RuCaGe₃ (I4mm, #107), 99Ru Mössbauer spectroscopy; r2SCAN meta-GGA; Ru isomer shift relative to Ru metal -0.28 mm/s; Ru quadrupole coupling constant 0.19 mm/s; electric field gradient Vzz at Ru 2.49 ×10²¹ V/m²; asymmetry parameter of the electric field gradient at Ru 0.00
SnIrRuZr (I4̄m2, #119), 99Ru Mössbauer spectroscopy; r2SCAN meta-GGA; Ru isomer shift relative to Ru metal -0.56 mm/s; Ru quadrupole coupling constant 0.10 mm/s; electric field gradient Vzz at Ru 1.33 ×10²¹ V/m²; asymmetry parameter of the electric field gradient at Ru 0.00
Ru₂LaSi₂N (I4/mmm, #139), 99Ru Mössbauer spectroscopy; r2SCAN meta-GGA; Ru isomer shift relative to Ru metal -0.20 mm/s; Ru quadrupole coupling constant 0.97 mm/s; electric field gradient Vzz at Ru 12.6 ×10²¹ V/m²; asymmetry parameter of the electric field gradient at Ru 0.00
AuRuS₂O₈ (P1̄, #2), 99Ru Mössbauer spectroscopy; r2SCAN meta-GGA; Ru isomer shift relative to Ru metal -0.73 mm/s; Ru quadrupole coupling constant -1.28 mm/s; electric field gradient Vzz at Ru -16.5 ×10²¹ V/m²; asymmetry parameter of the electric field gradient at Ru 0.56
RhRu₂U (P4/mmm, #123), 99Ru Mössbauer spectroscopy; r2SCAN meta-GGA; Ru isomer shift relative to Ru metal -0.03 mm/s; Ru quadrupole coupling constant -0.66 mm/s; electric field gradient Vzz at Ru -8.51 ×10²¹ V/m²; asymmetry parameter of the electric field gradient at Ru 0.10
Al₁₁RuMg (C2/m, #12), 99Ru Mössbauer spectroscopy; r2SCAN meta-GGA; Ru isomer shift relative to Ru metal -0.38 mm/s; Ru quadrupole coupling constant 0.07 mm/s
RuLa₂Ra₄SbO₁₂ (R3̄m, #166), 99Ru Mössbauer spectroscopy; r2SCAN meta-GGA; Ru isomer shift relative to Ru metal 0.07 mm/s; Ru quadrupole coupling constant 0.01 mm/s; electric field gradient Vzz at Ru 0.159 ×10²¹ V/m²; asymmetry parameter of the electric field gradient at Ru 0.36
ThRuGa2 (P21/m), 99Ru Mössbauer spectrum; r2SCAN meta-GGA; Ru isomer shift relative to Ru metal -0.29 mm/s; Ru quadrupole coupling constant 1.36 mm/s; electric field gradient Vzz at Ru 17.6 ×10²¹ V/m²; asymmetry parameter of the electric field gradient at Ru 0.10
Zn₂RuZr₃ (P3̄m1, #164), 99Ru Mössbauer spectroscopy; r2SCAN meta-GGA; Ru isomer shift relative to Ru metal 0.12 mm/s; Ru quadrupole coupling constant 0.11 mm/s; electric field gradient Vzz at Ru 1.40 ×10²¹ V/m²; asymmetry parameter of the electric field gradient at Ru 0.00
Sc3ZrRu2 (P4/mmm), 99Ru Mössbauer spectrum; r2SCAN meta-GGA; Ru isomer shift relative to Ru metal -0.08 mm/s; Ru quadrupole coupling constant 0.21 mm/s; electric field gradient Vzz at Ru 2.72 ×10²¹ V/m²; asymmetry parameter of the electric field gradient at Ru 0.00
RuKBr₆ (F4̄3m, #216), 99Ru Mössbauer spectroscopy; r²SCAN+rVV10; Ru isomer shift relative to Ru metal -0.28 mm/s; Ru quadrupole coupling constant 0.00 mm/s; electric field gradient Vzz at Ru 0.014 ×10²¹ V/m²; asymmetry parameter of the electric field gradient at Ru 0.00
LaRuSb2 (P4/nmm), 99Ru Mössbauer spectrum; r²SCAN+rVV10; Ru isomer shift relative to Ru metal -0.57 mm/s; Ru quadrupole coupling constant 0.00 mm/s; electric field gradient Vzz at Ru 0.053 ×10²¹ V/m²; asymmetry parameter of the electric field gradient at Ru 0.00
CuRuGd (Imma, #74), 99Ru Mössbauer spectroscopy; r2SCAN meta-GGA; Ru isomer shift relative to Ru metal 0.04 mm/s; Ru quadrupole coupling constant -0.35 mm/s; electric field gradient Vzz at Ru -4.55 ×10²¹ V/m²; asymmetry parameter of the electric field gradient at Ru 0.02
MnRuAs6 (C2/m), 99Ru Mössbauer spectrum; r2SCAN meta-GGA; Ru isomer shift relative to Ru metal -0.34 mm/s; Ru quadrupole coupling constant 0.09 mm/s; electric field gradient Vzz at Ru 1.16 ×10²¹ V/m²; asymmetry parameter of the electric field gradient at Ru 0.41
RuUK₂O₆ (Fm3̄m, #225), 99Ru Mössbauer spectroscopy; r2SCAN meta-GGA; Ru isomer shift relative to Ru metal -0.24 mm/s; Ru quadrupole coupling constant 0.63 mm/s; electric field gradient Vzz at Ru 8.17 ×10²¹ V/m²; asymmetry parameter of the electric field gradient at Ru 0.00
Zn₂RuLa (P2₁/m, #11), 99Ru Mössbauer spectroscopy; r2SCAN meta-GGA; Ru isomer shift relative to Ru metal -0.29 mm/s; Ru quadrupole coupling constant 1.08 mm/s; electric field gradient Vzz at Ru 13.9 ×10²¹ V/m²; asymmetry parameter of the electric field gradient at Ru 0.20